Within r²SCAN+rVV10, a Ga DB backed by three N atoms near the interface of SiO2 with the polar faces of GaN (0.7 Å into the GaN from interface 1, the Ga face, (0001), of GaN against SiO2, total charge 0, reaction: among the atoms of Ga• + H2S, a step that breaks Ga-O, Ga-O and S-H and forms Ga-H and Ga-S) (remark: one path at one site in one model; not checked against measurements) is found to have an energy of the initial state relative to the neutral dangling bond alone and H2S in the gas of 0.23 eV and an energy of the final state relative to the neutral dangling bond alone and H2S in the gas of -0.90 eV.